Simulation summary

* ScCoZn (Imma), +1% biaxial strain in the (100) plane: SevenNet-0 (machine-learned potential) average volume per atom 15.2 Å3/atom
* trigonal Mg2BeCd3Te6 (P3m1, no. 156), (0001)-plane biaxial strain: -1.5%: DFT-HSE06 average volume per atom 32.0 Å3/atom
* rhombohedral K2FeSe2O6 (R-3m, no. 166): DFT-PBEsol average volume per atom 14.8 Å3/atom
* Cd2Al2SiGeO8F2 (C2), -2.4% uniaxial strain along [010]: DFT-HSE06 average volume per atom 10.9 Å3/atom
* monoclinic Ba2SiSSe3 (P2_1/m, no. 11): DFT-HSE06 average volume per atom 30.4 Å3/atom
* Fe5Si (P4/mmm): DFT-PBEsol (remark: doubtful: it relaxed to a cell whose proportions differ from the given one's by over 8%) average volume per atom 10.7 Å3/atom
* Zr2VReGe2 (P-4m2): DFT-PBEsol average volume per atom 16.6 Å3/atom
* orthorhombic SnClI (Pnma, no. 62): DFT (LDA) average volume per atom 28.6 Å3/atom
* fcc Ar, under 2 GPa: r2SCAN+rVV10 average volume per atom 27.8 Å3/atom
* tetragonal V4Mn (I4/m, no. 87): DFT-HSE06 average volume per atom 12.4 Å3/atom
* tetragonal NiCuSn (I4mm, no. 107), under 8 GPa: SevenNet-l3i5 (machine-learned potential) average volume per atom 13.9 Å3/atom
* rhombohedral GaAl4N2P3 (R3m, no. 160): DFT-PBEsol average volume per atom 16.3 Å3/atom